crystal  symmetry  functional  result
In2ZrF6  P-3m1  rVV10  elastic Debye temperature 174.0 K
BaSrAlNbO6  F-43m  r2SCAN meta-GGA  elastic Debye temperature 622.1 K
Ba$_6$SnGeO$_2$  Fm$\bar{3}$m  vdW-DF3-opt1  elastic Debye temperature 233.8 K
LiZnP  P63mc  DFT (PBEsol)  elastic Debye temperature 471.6 K
NiLi3  P4/mmm  DFT (PBEsol)  elastic Debye temperature 309.4 K
BeHgGeS$_4$  I$\bar{4}$  DFT (PBEsol)  elastic Debye temperature 285.1 K
TaCo2B4  Immm  DFT (PBEsol)  elastic Debye temperature 750.5 K
Sn$_2$Ge$_3$C  P3m1  HSE06 hybrid DFT  elastic Debye temperature 329.5 K
PbTa$_2$O$_6$  C2/m  SevenNet-l3i5 (machine-learned potential)  elastic Debye temperature 311.6 K
NiRh2  I4/mmm  HSE06 hybrid DFT  elastic Debye temperature 494.2 K
Ca$_2$PtAu$_5$Al$_4$  Cmmm  DFT (PBEsol)  elastic Debye temperature 264.1 K
Ag$_3$Cd$_2$BiO$_6$  C2/m  DFT (PBEsol)  elastic Debye temperature 227.3 K
RaAu$_2$I$_6$  I4/mmm  DFT (PBEsol)  elastic Debye temperature 115.1 K
Sr$_3$Ga$_4$  Immm  DFT (PBEsol)  elastic Debye temperature 243.5 K
PtCo3  Pm-3m  DFT-LDA  elastic Debye temperature 451.8 K
BaBTe$_3$  P1  DFT (PBEsol)  elastic Debye temperature 128.6 K; hole mass (harmonic mean over directions) 1.201 m_e
TiMo$_2$TaSi$_4$  Pmm2  DFT (PBEsol)  elastic Debye temperature 400.2 K
ordered In$_{0.25}$Ga$_{0.75}$Sb  Pmm2  DFT (PBEsol)  elastic Debye temperature 230.1 K
K$_2$GaH$_5$  P4/mmm  N12  elastic Debye temperature 368.8 K
Sc$_2$PdAg  P4/mmm  HSE06 hybrid DFT  elastic Debye temperature 294.4 K
Li$_4$CdN$_2$  R$\bar{3}$m  DFT (PBEsol)  elastic Debye temperature 510.9 K
LaNi2SbC  Cmcm  DFT (PBEsol)  elastic Debye temperature 328.2 K
CaMgPCl  R$\bar{3}$m  rVV10  elastic Debye temperature 358.4 K
Ba$_2$MgS$_2$I$_2$  I4/mmm  DFT (PBEsol)  elastic Debye temperature 214.3 K
BaPdAgCd  R3m  DFT (PBEsol)  elastic Debye temperature 184.4 K
MgGa$_2$GeN$_4$  I$\bar{4}$2m  DFT (PBEsol)  elastic Debye temperature 619.7 K
CaYSn$_2$  P4/mmm  DFT (PBEsol)  elastic Debye temperature 239.8 K
MgSc$_2$HfO$_6$  R$\bar{3}$  HSEsol  elastic Debye temperature 551.4 K
SiSn  Pmma  r2SCAN meta-GGA  elastic Debye temperature 324.8 K
GaInAsSb  Pmm2  DFT (PBEsol)  elastic Debye temperature 239.9 K
Ra3Sr3S2O4  P-1  PET-MAD-S 1.6+D3(BJ) (machine-learned potential)  elastic Debye temperature 215.7 K
Rb$_2$AuCl  P4/mmm  BEEF-vdW  elastic Debye temperature 128.2 K